crystal	symmetry	case	method	remark	result	lab value
Nb4C3	R-3m	-	r2SCAN meta-GGA	doubtful	c lattice constant 30.49 Å	a = 3.14, c = 30.1 Å (laitakarite type)
U2CuAuSn2	P-3m1	periodic 2/2 multilayer	DFT (PBEsol)	-	density 13.45 g/cm³; average nearest-neighbor distance 2.790 Å; length of lattice vector a 4.944 Å; c lattice constant 11.36 Å; mean separation ⟨d⟩ between copper and its 11 closest neighbors 3.012 Å; mean separation ⟨d⟩ between gold and its 11 closest neighbors 3.057 Å	-
Co2AsTe2	-	2D form, bilayer, parallel stacking, Te over Te	HSE06+D3(BJ)	-	N(E) within ~0.2 eV of E_F 0.160 states/eV per atom	-
Ca2Sn2AsP	P4mm	-	mBEEF	-	N(E) within ~0.4 eV of E_F 0.218 states/eV per atom	-
Ca2Mn2SbAsH2	P21/m	periodic 2/2 multilayer	DFT (PBEsol)	not the ground state	density 5.180 g/cm³; average nearest-neighbor distance 2.325 Å; length of lattice vector a 7.801 Å; unit-cell parameter b 3.876 Å; c lattice constant 8.243 Å; β (conventional cell) 90.00 °	-
Cs2PdBi2	Cmcm	-	DFT (PBEsol)	-	heat of formation -0.40 eV atom⁻¹	-
MnFeNi4GaSi	P4/mmm	periodic 1/1 multilayer	DFT (PBEsol)	-	total magnetic moment per atom 0.88 Bohr magnetons per atom	-
CoNiSi2	P21/m	periodic 2/2 multilayer	DFT (PBEsol)	-	N(E) within ~0.4 eV of E_F 0.408 states/eV per atom; degree of spin polarisation around E_F -16.54 %; highest spin moment of any atom 0.323 μ_B	-
MgCdCo2Ni2In2	P-4m2	periodic 1/1 multilayer	PBEsol+DMFT	-	largest persistent d-electron local moment in the paramagnet 0.491 μ_B; highest instantaneous on-site magnetic moment of the d electrons 1.423 μ_B; quasiparticle mass enhancement 1.810	-
Co10CuPd	P-6m2	periodic 1/1 multilayer	mBEEF	-	N(E) within ~0.4 eV of E_F 0.744 states/eV per atom; degree of spin polarisation around E_F -63.41 %; highest spin moment of any atom 1.864 μ_B	-
ScInTe2	P-3m1	periodic 1/1 multilayer	PET-OMat-S (machine-learned potential)	-	mean atomic volume 31.7 A^3/atom	-
NbMoNi6	P-6m2	periodic 1/1 multilayer	DFT (PBEsol)	-	mean atomic volume 11.7 A^3/atom	-